triclinic In2Al3GaP6 (P1) by LDA (remark: doubtful: it includes the strain energy of another functional's geometry) -> ΔE_mix vs. Cc InAl2P3 and Cc InGa2P3 0.928 meV atom⁻¹